Relaxed structures from a DFT study of these cases:
- an O vacancy with added Se near the interface of amorphous SiO2 on amorphous InGaZnO4
- an O vacancy near the interface of amorphous SiO2 on amorphous InGaZnO4

They can include metastable forms and reference structures, such as a clean host or a free molecule. Learned potentials proposed many of the starting structures, and made any amorphous part.

A periodic cell (Ga20In20O149SeSi35Zn20, charge +2), relaxed in HSE06:
245
Lattice="11 0 0 0 11 0 0 0 26.3236" pbc="T T T"
O 6.823 4.547 0.018
Si 9.264 10.095 0.081
O 4.654 10.316 0.142
O 7.57 9.976 0.181
O 9.708 0.56 0.417
O 6.657 1.904 0.436
Zn 0.425 5.82 0.525
O 1.53 7.499 0.54
Zn 8.79 2.154 0.579
O 4.587 3.78 0.585
Ga 6.219 0.163 0.725
O 2.102 2.502 0.725
O 2.009 10.42 0.842
In 5.364 5.812 0.915
O 9.529 6.057 1.01
O 6.634 7.457 1.127
O 9.964 9.069 1.158
Zn 2.995 3.875 1.947
In 8.606 7.609 1.874
Ga 0.891 8.8 1.867
O 9.051 3.269 2.135
In 1.865 1.037 2.197
O 1.059 4.772 2.157
O 6.019 10.827 2.504
O 4.314 5.452 2.692
Zn 4.569 9.444 2.664
Ga 10.675 3.67 2.824
O 2.683 8.509 2.838
O 10.949 7.583 3.113
O 5.968 2.895 3.202
O 0.685 10.293 3.186
O 0.448 2.086 3.335
O 3.136 2.541 3.413
Zn 7.836 2.597 3.425
O 3.475 10.979 3.356
O 8.119 8.574 3.645
Zn 3.665 7.037 3.697
Ga 5.556 4.568 3.808
Zn 0.81 5.978 3.77
Zn 7.423 10.359 3.814
O 7.011 5.693 3.942
In 5.019 1.246 4.019
Ga 2.223 9.876 4.141
O 8.514 0.936 4.179
O 5.098 8.292 4.26
O 10.322 4.66 4.425
In 10.588 0.679 4.615
Zn 6.811 7.473 4.815
In 9.908 8.274 4.774
O 2.385 6.223 4.926
Ga 2.498 2.217 5.116
O 6.217 10.95 5.297
O 1.648 0.59 5.432
In 8.401 5.035 5.394
O 4.769 4.639 5.465
O 7.315 3.258 5.566
O 2.59 9.1 5.733
O 10.017 10.034 5.764
O 4.152 1.807 5.915
O 8.589 7.042 5.919
Zn 5.046 9.397 5.925
O 1.813 3.626 6.086
O 10.081 1.989 6.226
Zn 10.874 3.772 6.163
O 0.142 7.273 6.179
In 7.921 1.314 6.273
Ga 3.121 4.966 6.275
Ga 1.915 7.522 6.34
Ga 5.667 3.626 6.778
O 6.21 8.035 6.955
O 9.517 4.874 7.293
In 2.048 10.614 7.271
O 2.842 6.395 7.442
Ga 9.935 6.778 7.505
O 6.171 1.955 7.557
O 6.705 4.956 7.648
O 4.261 10.201 7.559
Ga 4.59 1.032 7.655
Zn 9.966 10.034 7.687
O 3.957 3.991 7.784
O 7.92 10.799 7.837
Ga 7.44 8.991 7.896
Zn 10.509 1.855 8.196
Zn 5.843 6.582 8.309
O 9.146 8.324 8.345
O 1.636 8.819 8.271
O 0.335 0.144 8.403
O 2.871 1.309 8.427
O 8.618 2.265 8.425
Ga 2.574 3.118 8.582
Ga 8.06 4.04 8.557
O 0.749 3.371 8.756
O 0.253 6.359 8.868
Ga 7.103 1.236 9.243
In 2.193 7.124 9.293
O 4.325 7.475 9.479
O 5.239 0.677 9.634
Ga 10.892 4.748 9.628
O 6.761 9.01 9.629
In 4.738 9.611 9.625
O 6.817 3.199 9.877
O 9.072 4.798 9.951
Zn 1.05 9.691 9.963
O 6.624 6.262 10.327
O 3.3 3.144 10.382
Zn 5.199 3.684 10.747
In 8.499 9.319 10.74
O 2.958 10.1 10.733
O 10.39 10.165 10.773
O 7.935 0.609 10.877
In 3.229 1.118 10.862
Ga 5.145 6.976 11.088
Ga 8.141 5.79 11.233
O 1.569 7.947 11.162
O 0.72 5.009 11.287
O 10.015 2.494 11.383
In 7.991 2.679 11.549
O 4.234 5.369 11.511
Ga 10.625 0.782 11.643
Zn 2.506 4.326 11.68
O 9.153 7.254 11.67
O 1.361 1.357 11.882
O 4.834 8.533 12.033
O 5.911 2.47 12.244
In 0.242 6.88 12.368
Zn 10.862 3.767 12.629
O 7.885 4.531 12.555
O 7.604 9.308 12.625
In 2.788 8.886 12.758
O 3.725 1.238 12.959
Zn 7.953 0.2 13.074
O 9.981 0.02 13.283
Se 5.052 5.563 13.346
Si 5.251 1.534 13.431
O 6.021 0.096 13.462
Ga 5.843 9.218 13.507
O 2.285 4.23 13.583
O 2.17 6.91 13.56
Zn 8.609 7.949 13.581
O 10.38 5.432 13.657
O 10.503 8.378 13.691
O 1.411 10.205 13.81
In 1.854 1.463 13.948
O 8.304 2.031 13.9
Si 10.84 9.893 14.122
O 10.972 2.558 14.15
Si 2.869 5.596 14.203
In 6.893 3.719 14.302
O 4.136 9.239 14.473
O 6.823 8.026 14.64
O 5.452 2.377 14.767
Si 9.563 2.397 14.895
Si 9.815 5.352 15.157
O 6.23 5.481 15.193
O 9.008 3.919 15.343
O 8.676 6.51 15.371
O 10.295 10.025 15.643
Si 7.062 6.787 15.652
O 3.18 5.687 15.758
O 2.253 1.777 15.856
Si 4.138 9.618 16.08
O 9.699 1.498 16.203
O 0.02 5.45 16.19
O 5.388 10.615 16.257
O 2.795 10.329 16.608
O 7.878 10.734 16.614
Si 9.469 10.958 16.677
O 4.433 8.314 16.963
Si 2.513 0.863 17.133
O 4.363 3.713 17.095
Si 3.492 5.052 17.222
O 6.734 7.078 17.186
Si 6.476 0.186 17.296
O 6.297 1.794 17.44
Si 0.499 5.385 17.733
O 2.012 4.812 17.842
Si 5.311 7.376 17.937
O 3.789 1.348 18.012
Si 4.924 2.489 17.989
O 1.266 0.91 18.145
O 4.396 6.06 18.109
O 9.993 10.675 18.159
O 0.457 6.907 18.279
O 10.465 4.451 18.534
O 6.334 10.541 18.767
Si 10.962 0.642 19.031
O 10.078 1.967 19.29
O 5.748 8.053 19.334
O 5.264 3.051 19.464
O 2.487 8.029 19.588
Si 1.031 7.33 19.724
Si 10.278 3.47 19.809
Si 5.772 9.579 19.927
O 4.224 9.866 20.304
O 0.367 10.978 20.427
O 3.068 4.048 20.493
O 0.055 8.368 20.477
O 1.195 5.985 20.588
O 0.605 3.463 20.716
Si 4.639 3.813 20.728
O 9.019 3.972 20.699
O 5.283 5.287 20.921
Si 3.237 8.721 20.856
Si 1.69 4.558 21.133
Si 0.553 9.665 21.329
O 6.601 9.768 21.284
O 3.986 7.56 21.702
O 2.1 9.434 21.75
O 4.863 2.949 22.066
Si 4.973 6.35 22.097
Si 8.733 3.91 22.288
O 6.404 6.957 22.48
O 7.445 2.999 22.578
O 1.833 4.726 22.724
O 10.731 9.828 22.682
O 8.838 8.02 22.84
Si 6.658 10.345 22.811
O 5.98 0.803 22.935
Si 6.019 2.397 23.041
O 10.078 3.386 23.009
O 8.477 5.385 22.954
O 8.24 10.578 23.101
Si 7.813 6.844 23.214
O 4.306 5.525 23.348
Si 9.356 9.462 23.395
Si 2.857 5.038 23.916
O 5.999 9.354 23.88
O 5.692 2.874 24.556
Si 10.496 3.437 24.572
O 0.657 2.35 24.837
O 2.901 3.668 24.793
O 2.326 6.319 24.775
O 7.569 6.88 24.83
O 9.63 9.421 24.98
O 2.895 0.897 25.147
O 2.781 9.08 25.101
O 10.829 4.93 25.158
O 9.063 3.189 25.327
Si 2.167 2.351 25.43
In 6.185 8.417 25.631
In 8.66 5.259 25.685
Si 2.723 7.571 25.725
Si 3.075 10.464 25.926
Si 5.887 3.216 26.116
O 4.28 7.289 26.196

A periodic cell (Ga20In20O149SeSi35Zn20, charge +2), relaxed in HSE06:
245
Lattice="11 0 0 0 11 0 0 0 26.3236" pbc="T T T"
O 6.866 4.552 0.005
Si 9.314 10.095 0.046
O 4.726 10.318 -0.001
O 7.627 9.998 0.189
O 9.806 0.557 0.329
O 6.698 1.91 0.432
Zn 8.839 2.122 0.432
Zn 0.466 5.822 0.419
O 4.621 3.789 0.546
O 1.552 7.518 0.53
O 2.092 2.502 0.63
Ga 6.237 0.163 0.674
O 2.12 10.435 0.797
In 5.405 5.815 0.913
O 9.578 6.065 0.92
O 6.667 7.459 1.089
O 10.019 9.084 1.128
Zn 2.97 3.877 1.841
In 8.659 7.615 1.777
Ga 0.872 8.788 1.86
O 9.042 3.288 1.959
In 1.832 1.04 2.108
O 1.031 4.766 2.073
O 5.949 10.823 2.442
O 4.242 5.453 2.635
Ga 10.632 3.67 2.722
Zn 4.497 9.455 2.657
O 2.625 8.521 2.863
O 5.902 2.901 3.14
O 10.895 7.593 3.112
O 0.653 10.337 3.072
Zn 7.765 2.613 3.16
O 0.413 2.104 3.255
O 3.086 2.526 3.287
O 3.439 10.961 3.391
O 8.098 8.633 3.486
Zn 3.598 7.018 3.639
O 6.942 5.615 3.735
Zn 0.714 5.942 3.666
Zn 7.434 10.416 3.695
Ga 5.449 4.547 3.778
In 4.971 1.256 3.95
O 8.456 1.032 4.034
Ga 2.122 9.924 4.14
O 5.047 8.278 4.236
O 10.218 4.644 4.326
In 10.502 0.698 4.505
Zn 6.782 7.442 4.473
O 2.294 6.165 4.84
In 9.795 8.242 4.766
Ga 2.392 2.248 4.982
O 6.249 0.018 5.208
O 1.561 0.621 5.323
In 8.295 5.031 5.288
O 4.691 4.731 5.454
O 7.158 3.303 5.571
O 9.863 10.061 5.642
O 8.342 7.048 5.705
O 2.09 9.086 5.735
O 4.091 1.957 5.776
O 1.672 3.657 5.918
Zn 5.224 9.427 5.865
O 9.983 1.969 6.149
Zn 10.742 3.757 6.098
In 7.824 1.351 6.191
O 0.001 7.212 6.21
Ga 1.796 7.384 6.174
Ga 3.008 4.906 6.256
Ga 5.555 3.602 6.722
O 5.997 8.091 7.129
O 9.37 4.888 7.209
O 4.071 10.257 7.194
In 1.753 10.615 7.195
O 2.853 6.464 7.377
Ga 4.381 1.049 7.464
O 5.997 1.909 7.502
Ga 9.878 6.683 7.571
Zn 9.662 10.027 7.568
O 6.476 4.927 7.721
O 3.77 3.969 7.759
O 7.688 10.663 7.829
Zn 5.35 6.481 7.998
Ga 7.308 8.83 8.121
O 2.678 1.273 8.204
Zn 10.353 1.816 8.167
O 9.068 8.223 8.239
O 0.067 0.042 8.312
O 8.441 2.243 8.257
Ga 7.89 4.011 8.579
O 2.026 9.043 8.637
Ga 2.47 3.018 8.664
O 0.634 3.308 8.743
O 0.276 6.275 8.847
Ga 6.883 1.143 9.085
In 4.109 9.618 9.246
In 2.17 7.074 9.326
O 4.997 0.513 9.492
O 4.339 7.498 9.479
Ga 10.848 4.686 9.677
O 6.717 3.104 9.872
O 9.017 4.782 9.883
O 6.816 8.765 9.928
Zn 1.045 9.662 10.233
O 3.263 3.031 10.38
O 7.724 0.533 10.615
O 6.53 5.968 10.609
Zn 5.207 3.902 10.696
Ga 5.665 7.522 10.837
In 8.456 9.613 10.96
O 2.911 10.123 10.976
O 10.428 10.266 10.968
In 3.374 1.097 11.136
O 1.56 7.851 11.192
Ga 8.171 5.673 11.321
O 0.6 4.903 11.36
O 9.87 2.332 11.454
O 4.089 5.25 11.548
In 7.827 2.394 11.551
Zn 2.39 4.187 11.726
O 9.13 7.155 11.792
Ga 10.758 0.817 11.954
O 1.439 1.541 12.069
O 4.942 8.564 12.149
O 5.848 2.352 12.273
In 0.255 6.839 12.468
Zn 10.386 3.804 12.636
O 8.093 4.287 12.566
In 2.877 8.788 12.853
O 7.742 9.457 12.874
Se 4.994 5.586 13.145
O 3.749 1.192 13.209
O 10.078 0.017 13.54
Si 5.295 1.513 13.581
O 2.184 6.797 13.598
Zn 8.648 7.891 13.628
Ga 5.9 9.213 13.625
O 6.089 0.098 13.7
O 2.354 4.114 13.689
O 10.337 5.454 13.75
O 10.522 8.339 13.793
O 1.504 10.047 13.822
Zn 8.06 0.102 13.962
In 1.96 1.977 14.098
O 8.315 2.028 14.197
O 10.926 2.673 14.179
Si 2.972 5.523 14.224
In 6.916 3.78 14.321
Si 10.979 9.819 14.253
O 4.209 9.154 14.584
O 6.897 7.959 14.666
O 5.495 2.442 14.85
Si 9.623 2.47 15.086
O 6.385 5.437 15.326
Si 9.885 5.397 15.287
O 9.099 3.973 15.555
O 8.786 6.566 15.566
Si 7.151 6.763 15.739
O 3.315 5.644 15.772
O 10.478 9.97 15.806
O 2.183 1.87 16.053
O 0.191 5.512 16.191
Si 4.184 9.606 16.16
O 9.909 1.501 16.325
O 5.481 10.558 16.322
O 8.001 10.799 16.481
O 2.858 10.386 16.618
Si 9.616 10.958 16.746
O 4.446 3.678 17.146
O 4.417 8.346 17.122
Si 2.546 0.871 17.233
Si 3.603 5.035 17.248
O 6.778 7.176 17.236
Si 6.6 0.155 17.297
O 6.375 1.746 17.496
Si 0.629 5.451 17.74
O 2.119 4.835 17.877
Si 5.005 2.458 18.038
Si 5.363 7.386 18.003
O 3.855 1.331 18.084
O 4.5 6.035 18.146
O 1.337 0.795 18.296
O 0.605 6.979 18.273
O 9.971 10.703 18.28
O 10.543 4.547 18.514
O 6.572 10.447 18.743
Si 10.975 0.671 19.125
O 10.147 2.047 19.271
O 5.817 8.022 19.42
O 5.359 3.039 19.506
O 2.624 8.13 19.577
Si 1.181 7.408 19.711
Si 10.328 3.557 19.772
Si 5.932 9.568 19.934
O 4.398 9.937 20.314
O 3.115 4.006 20.483
O 0.199 8.434 20.474
O 0.286 0.064 20.572
O 9.044 4.053 20.636
O 1.365 6.06 20.566
O 0.636 3.561 20.698
Si 4.687 3.814 20.737
Si 3.362 8.824 20.849
O 5.283 5.309 20.926
Si 1.766 4.605 21.107
O 6.773 9.778 21.277
Si 0.649 9.718 21.367
O 4.041 7.635 21.726
O 2.226 9.586 21.706
O 4.896 2.963 22.088
Si 5.006 6.395 22.087
Si 8.768 3.954 22.222
O 6.453 6.978 22.443
O 7.483 3.042 22.513
O 1.89 4.771 22.701
O 8.889 8.03 22.799
O 10.881 9.74 22.765
Si 6.803 10.371 22.793
O 6.098 0.817 22.902
O 10.12 3.407 22.911
O 8.52 5.406 22.939
Si 6.086 2.411 23.016
O 8.387 10.611 23.084
Si 7.854 6.87 23.186
O 4.351 5.583 23.357
Si 9.448 9.441 23.387
Si 2.907 5.057 23.901
O 6.144 9.375 23.855
O 5.773 2.866 24.54
Si 10.535 3.441 24.47
O 0.697 2.35 24.72
O 2.956 3.663 24.738
O 2.356 6.299 24.806
O 7.603 6.894 24.8
O 9.647 9.354 24.979
O 2.93 0.896 25.059
O 10.861 4.923 25.079
O 2.811 9.071 25.051
O 9.091 3.184 25.208
Si 2.195 2.347 25.339
In 8.688 5.245 25.613
In 6.213 8.429 25.604
Si 2.754 7.581 25.72
Si 3.13 10.471 25.844
Si 5.93 3.225 26.096
O 4.306 7.31 26.206

A periodic cell (Ga20In20O149SeSi35Zn20, charge +1, net moment 1 μB), relaxed in HSE06:
245
Lattice="11 0 0 0 11 0 0 0 26.3236" pbc="T T T"
O 4.74 10.315 0.03
Si 9.308 10.086 0.091
O 7.618 9.977 0.179
O 9.76 0.553 0.411
O 6.711 1.906 0.434
O 1.553 7.499 0.521
Zn 8.838 2.148 0.584
O 4.636 3.771 0.581
Zn 0.441 5.815 0.564
Ga 6.262 0.163 0.7
O 2.153 2.497 0.714
O 2.11 10.438 0.805
In 5.394 5.812 0.916
O 9.537 6.047 1
O 6.658 7.459 1.12
O 9.996 9.054 1.165
Zn 2.999 3.883 1.945
In 8.628 7.604 1.873
Ga 0.918 8.749 1.891
In 1.887 1.013 2.176
O 9.066 3.234 2.163
O 1.061 4.751 2.176
O 6.021 10.805 2.464
O 4.306 5.441 2.671
Zn 4.578 9.414 2.685
Ga 10.697 3.632 2.847
O 2.693 8.488 2.838
O 10.966 7.514 3.088
O 0.724 10.282 3.116
O 5.987 2.875 3.182
O 0.469 2.047 3.334
O 3.483 10.957 3.339
O 3.134 2.549 3.408
Zn 7.847 2.524 3.43
O 8.162 8.575 3.643
Zn 3.653 7.021 3.737
Ga 5.537 4.543 3.782
Zn 7.396 10.324 3.808
O 7.001 5.649 3.905
Zn 0.815 5.934 3.855
In 5.01 1.234 3.97
O 8.547 0.862 4.193
O 5.12 8.258 4.238
Ga 2.216 9.868 4.152
O 10.355 4.564 4.474
In 10.623 0.634 4.62
Zn 6.83 7.44 4.813
In 9.95 8.19 4.771
O 2.402 6.18 4.943
Ga 2.511 2.225 5.117
O 6.164 10.941 5.235
In 8.411 4.987 5.333
O 1.717 0.576 5.386
O 4.742 4.618 5.447
O 7.3 3.208 5.565
O 2.592 9.039 5.715
O 10.515 9.874 5.72
O 8.585 6.989 5.826
O 4.214 1.919 5.86
Zn 5.046 9.37 5.921
O 0.175 7.063 6.133
O 1.844 3.579 6.22
In 7.913 1.27 6.283
O 10.092 1.888 6.27
Zn 10.855 3.682 6.281
Ga 3.12 4.986 6.267
Ga 1.889 7.538 6.511
Ga 5.638 3.544 6.69
O 6.226 7.996 6.887
In 1.952 10.512 7.238
O 9.439 4.826 7.263
O 6.1 1.85 7.521
O 2.953 6.366 7.46
Ga 9.998 6.666 7.515
O 4.232 10.196 7.514
O 8.136 10.569 7.455
Ga 4.45 1.023 7.567
O 6.582 4.928 7.625
Zn 10.003 9.871 7.587
Ga 7.504 8.888 7.842
O 3.977 3.893 7.896
O 2.711 1.282 8.171
O 1.613 8.649 8.218
Zn 10.345 1.688 8.29
Zn 5.746 6.632 8.257
O 9.187 8.168 8.266
O 8.463 2.266 8.386
O 0.28 0.005 8.451
Ga 2.376 3.039 8.462
Ga 7.987 4.068 8.507
O 0.551 3.279 8.725
O 0.334 6.207 8.829
Ga 6.778 1.481 9.261
In 2.293 6.977 9.401
O 4.396 7.665 9.387
O 6.8 9.136 9.544
O 4.996 0.775 9.632
In 4.718 9.687 9.62
Ga 10.801 4.688 9.669
Zn 4.793 4.102 9.799
O 6.579 3.307 9.859
O 8.963 4.801 9.912
Zn 0.949 9.64 9.979
O 3.08 3.069 10.28
O 6.452 6.189 10.329
O 3.567 5.617 10.63
O 7.678 0.708 10.655
O 2.863 10.143 10.711
In 8.344 9.707 10.783
O 10.329 10.273 10.889
In 3.181 1.142 10.988
Ga 4.934 6.918 11.074
O 1.46 7.971 11.143
Ga 8.012 5.776 11.219
O 0.507 4.948 11.362
O 9.817 2.414 11.471
In 7.787 2.642 11.535
Zn 2.364 4.342 11.573
O 9.053 7.199 11.69
Ga 10.636 0.822 11.867
O 1.33 1.494 12.021
O 4.774 8.571 11.997
In 0.143 6.894 12.368
O 5.991 2.416 12.497
O 7.963 4.479 12.564
Zn 10.398 3.86 12.654
In 2.723 8.894 12.738
O 7.596 9.482 12.698
O 3.707 1.23 13.05
Se 4.99 5.526 13.169
O 9.954 0.039 13.468
O 2.34 4.156 13.529
O 2.126 6.848 13.511
Zn 8.549 7.95 13.466
Ga 5.797 9.182 13.49
Si 5.22 1.492 13.59
O 5.979 0.054 13.695
Zn 7.949 0.175 13.724
O 10.418 8.379 13.728
O 10.319 5.51 13.751
O 1.396 10.113 13.778
In 1.92 1.99 13.996
Si 2.886 5.569 14.13
O 8.263 2.06 14.218
O 10.89 2.688 14.178
Si 10.865 9.859 14.191
In 6.792 3.677 14.314
O 6.805 7.857 14.464
O 4.133 9.164 14.506
O 5.314 2.366 14.918
Si 9.584 2.499 15.089
Si 9.827 5.44 15.274
O 6.373 5.364 15.359
O 9.079 4.002 15.553
O 8.722 6.599 15.556
Si 7.089 6.759 15.644
O 3.217 5.619 15.687
O 10.4 10.004 15.75
O 2.161 1.954 15.959
Si 4.11 9.638 16.08
O 0.11 5.558 16.218
O 9.853 1.522 16.327
O 5.438 10.528 16.316
O 2.799 10.466 16.496
O 7.948 10.792 16.529
Si 9.556 10.973 16.727
Si 2.502 0.941 17.135
O 4.409 3.716 17.116
O 6.648 7.299 17.084
O 4.247 8.381 17.071
Si 3.541 5.054 17.18
Si 6.541 0.162 17.288
O 6.329 1.761 17.456
O 2.075 4.848 17.845
Si 0.573 5.446 17.751
Si 5.259 7.45 17.909
O 3.802 1.367 18.017
Si 4.963 2.482 17.988
O 4.438 6.074 18.056
O 1.291 0.87 18.197
O 9.97 10.692 18.247
O 0.548 6.958 18.326
O 10.529 4.512 18.551
O 6.484 10.51 18.763
Si 10.975 0.663 19.08
O 10.12 2.014 19.311
O 5.744 8.059 19.331
O 5.325 3.041 19.465
O 2.584 8.089 19.621
Si 10.324 3.522 19.812
Si 1.14 7.37 19.76
Si 5.866 9.579 19.92
O 4.336 9.928 20.336
O 0.364 0.021 20.495
O 3.111 3.997 20.491
O 0.161 8.395 20.528
O 1.328 6.019 20.609
O 0.641 3.509 20.729
Si 4.688 3.809 20.717
O 9.067 4.026 20.712
O 5.281 5.307 20.9
Si 3.334 8.79 20.882
Si 1.76 4.566 21.134
O 6.716 9.747 21.269
Si 0.635 9.705 21.37
O 4.06 7.617 21.738
O 2.197 9.527 21.759
O 4.934 2.963 22.065
Si 5.022 6.37 22.088
Si 8.793 3.931 22.3
O 6.478 6.938 22.44
O 7.509 3.014 22.584
O 1.902 4.717 22.726
O 10.832 9.811 22.742
O 8.903 8.023 22.84
Si 6.754 10.342 22.789
O 6.067 0.8 22.897
Si 6.085 2.394 23.033
O 10.135 3.397 23.016
O 8.538 5.393 23.001
O 8.334 10.588 23.089
Si 7.863 6.861 23.219
O 4.366 5.546 23.347
Si 9.431 9.458 23.409
O 6.1 9.342 23.849
Si 2.918 5.051 23.916
O 5.747 2.846 24.552
Si 10.553 3.445 24.58
O 0.719 2.36 24.827
O 2.964 3.686 24.799
O 2.37 6.333 24.755
O 7.597 6.904 24.827
O 9.673 9.404 24.994
O 2.961 0.914 25.104
O 2.824 9.082 25.07
O 10.879 4.937 25.168
O 9.122 3.188 25.335
Si 2.23 2.36 25.42
In 6.203 8.438 25.631
In 8.695 5.266 25.657
Si 2.753 7.581 25.714
Si 3.142 10.476 25.878
Si 5.935 3.215 26.109
O 4.307 7.296 26.196
O 6.859 4.556 26.315

A periodic cell (Ga20In20O149SeSi35Zn20), relaxed in HSE06:
245
Lattice="11 0 0 0 11 0 0 0 26.3236" pbc="T T T"
O 4.754 10.323 0.002
Si 9.306 10.078 0.083
O 7.616 9.972 0.169
O 9.755 0.552 0.373
O 6.712 1.902 0.417
O 1.551 7.501 0.52
Zn 8.838 2.146 0.584
O 4.638 3.769 0.567
Zn 0.439 5.811 0.574
Ga 6.266 0.161 0.704
O 2.162 2.502 0.711
O 2.131 10.456 0.802
In 5.394 5.807 0.919
O 9.535 6.05 0.993
O 6.663 7.451 1.111
O 9.991 9.057 1.167
In 8.631 7.601 1.882
Ga 0.921 8.734 1.91
Zn 2.99 3.883 1.963
In 1.898 1.015 2.183
O 9.046 3.225 2.163
O 1.047 4.74 2.174
O 6.032 10.789 2.462
O 4.304 5.425 2.664
Zn 4.595 9.402 2.717
Ga 10.681 3.618 2.845
O 2.697 8.483 2.837
O 10.953 7.5 3.082
O 0.735 10.272 3.111
O 5.978 2.856 3.166
O 0.44 2.021 3.299
O 3.496 10.95 3.337
O 3.121 2.538 3.417
Zn 7.843 2.514 3.457
O 8.158 8.566 3.647
Zn 3.651 7.01 3.737
Ga 5.535 4.523 3.783
Zn 7.397 10.314 3.83
O 6.995 5.631 3.907
Zn 0.79 5.916 3.877
In 5.02 1.22 3.989
O 8.551 0.847 4.209
O 5.123 8.233 4.247
Ga 2.223 9.872 4.156
O 10.338 4.546 4.467
In 10.631 0.628 4.629
Zn 6.829 7.421 4.836
In 9.943 8.183 4.775
O 2.399 6.163 4.919
Ga 2.536 2.22 5.146
O 6.15 10.91 5.24
O 1.732 0.57 5.383
O 4.739 4.596 5.442
In 8.394 4.963 5.353
O 7.295 3.172 5.541
O 2.62 9.034 5.705
O 10.552 9.856 5.713
O 8.585 6.969 5.815
O 4.239 1.91 5.878
Zn 5.036 9.345 5.952
O 0.178 7.033 6.102
O 1.843 3.589 6.192
In 7.932 1.267 6.313
O 10.109 1.879 6.277
Zn 10.865 3.675 6.287
Ga 3.12 4.984 6.265
Ga 1.885 7.54 6.49
Ga 5.621 3.519 6.703
O 6.241 7.984 6.901
O 9.447 4.802 7.249
In 1.98 10.507 7.25
O 2.975 6.386 7.422
O 8.174 10.539 7.42
O 6.118 1.835 7.546
Ga 10.006 6.64 7.502
O 4.231 10.182 7.544
Ga 4.471 1.002 7.615
O 6.601 4.902 7.598
Zn 10.038 9.844 7.591
O 3.98 3.888 7.897
Ga 7.521 8.881 7.857
O 2.72 1.293 8.156
O 9.204 8.145 8.244
O 1.577 8.64 8.178
Zn 10.365 1.683 8.307
Zn 5.764 6.628 8.288
O 8.478 2.248 8.393
O 0.297 0 8.453
Ga 2.402 3.038 8.52
Ga 7.982 4.048 8.53
O 0.571 3.275 8.736
O 0.34 6.186 8.795
Ga 6.792 1.478 9.307
In 2.28 6.989 9.365
O 4.391 7.681 9.393
O 5.008 0.762 9.646
O 6.835 9.15 9.556
Ga 10.81 4.687 9.675
In 4.745 9.672 9.702
Zn 4.812 4.108 9.831
O 6.602 3.305 9.875
O 8.97 4.836 9.892
Zn 0.948 9.659 9.999
O 3.112 3.049 10.313
O 6.421 6.183 10.27
O 3.483 5.608 10.474
O 7.691 0.7 10.698
O 2.848 10.155 10.713
In 8.351 9.681 10.849
O 10.324 10.298 10.894
In 3.182 1.138 11.041
Ga 4.869 6.849 11.077
O 1.44 7.984 11.12
Ga 7.979 5.791 11.192
O 0.524 4.961 11.356
O 9.808 2.443 11.458
In 7.774 2.628 11.62
Zn 2.424 4.391 11.589
O 9.016 7.224 11.673
Ga 10.62 0.848 11.877
O 1.317 1.513 12.029
O 4.772 8.598 11.972
O 5.915 2.372 12.445
In 0.136 6.904 12.356
O 7.904 4.513 12.543
Zn 10.445 3.869 12.646
In 2.721 8.883 12.74
O 7.588 9.464 12.754
O 3.675 1.187 13.099
Se 4.974 5.642 13.142
O 9.922 0.047 13.464
O 2.3 4.174 13.539
O 2.107 6.862 13.499
Zn 8.532 7.903 13.506
Ga 5.797 9.13 13.511
Si 5.203 1.475 13.595
O 5.961 0.036 13.721
O 10.296 5.523 13.733
O 10.399 8.386 13.703
Zn 7.919 0.195 13.762
O 1.376 10.107 13.758
In 1.909 2.041 14.004
Si 2.926 5.59 14.088
O 8.21 2.13 14.175
O 10.859 2.666 14.151
Si 10.845 9.863 14.17
In 6.629 3.822 14.26
O 6.814 7.804 14.513
O 4.128 9.14 14.519
O 5.292 2.384 14.899
Si 9.539 2.53 15.06
Si 9.854 5.46 15.276
O 9.147 4.025 15.587
O 8.79 6.653 15.584
O 6.561 5.266 15.657
O 3.221 5.622 15.666
Si 7.141 6.731 15.721
O 10.391 10.005 15.736
O 2.13 1.954 15.972
Si 4.099 9.628 16.084
O 0.165 5.588 16.192
O 9.802 1.524 16.285
O 5.414 10.534 16.321
O 2.786 10.46 16.493
O 7.928 10.78 16.509
Si 9.537 10.979 16.696
Si 2.494 0.936 17.133
O 4.391 3.708 17.103
O 6.689 7.388 17.121
O 4.243 8.392 17.099
Si 3.562 5.072 17.15
Si 6.53 0.157 17.279
O 6.323 1.754 17.454
Si 0.601 5.467 17.727
O 2.104 4.886 17.852
Si 5.281 7.464 17.912
O 3.797 1.365 18.012
Si 4.957 2.484 17.97
O 4.481 6.073 18.031
O 1.293 0.853 18.21
O 9.949 10.712 18.223
O 0.551 6.974 18.322
O 10.555 4.53 18.532
O 6.484 10.503 18.757
Si 10.958 0.667 19.064
O 10.123 2.032 19.29
O 5.319 3.047 19.45
O 5.723 8.059 19.36
O 2.585 8.106 19.619
Si 10.333 3.54 19.786
Si 1.145 7.378 19.753
Si 5.865 9.585 19.922
O 4.34 9.948 20.35
O 0.32 0.023 20.488
O 3.109 3.99 20.498
O 0.16 8.395 20.527
O 1.341 6.031 20.608
O 0.639 3.521 20.72
Si 4.689 3.814 20.703
O 9.077 4.038 20.695
O 5.268 5.318 20.889
Si 3.331 8.808 20.879
Si 1.76 4.574 21.13
O 6.723 9.76 21.267
Si 0.623 9.713 21.36
O 4.046 7.63 21.743
O 2.188 9.553 21.744
O 4.951 2.969 22.05
Si 5.011 6.38 22.077
Si 8.802 3.936 22.282
O 6.47 6.943 22.427
O 7.525 3.007 22.564
O 1.894 4.726 22.723
O 10.83 9.807 22.741
O 8.896 8.023 22.828
Si 6.756 10.344 22.789
O 6.072 0.804 22.903
Si 6.098 2.4 23.022
O 10.14 3.409 23.01
O 8.531 5.396 22.98
O 8.336 10.588 23.097
Si 7.855 6.861 23.206
O 4.361 5.552 23.336
Si 9.429 9.451 23.408
O 6.101 9.337 23.841
Si 2.914 5.06 23.91
O 5.761 2.865 24.537
Si 10.556 3.454 24.576
O 2.37 6.343 24.749
O 0.724 2.371 24.824
O 2.965 3.694 24.791
O 7.59 6.899 24.814
O 9.672 9.38 24.992
O 2.966 0.924 25.093
O 2.826 9.088 25.07
O 10.879 4.946 25.163
O 9.126 3.191 25.332
Si 2.235 2.368 25.419
In 6.199 8.44 25.63
In 8.693 5.269 25.653
Si 2.753 7.587 25.715
Si 3.152 10.486 25.872
Si 5.939 3.216 26.101
O 4.306 7.296 26.196
O 6.863 4.555 26.314
